Mg$_2$TiZr (space group P4mm) by PET-OMAD-S (machine-learned potential) -> formation enthalpy 0.03 eV atom⁻¹
CaRuCoSi2 (space group I-4m2) by HSE06 (remark: doubtful: it includes the strain energy of another functional's geometry) -> formation enthalpy -0.61 eV atom⁻¹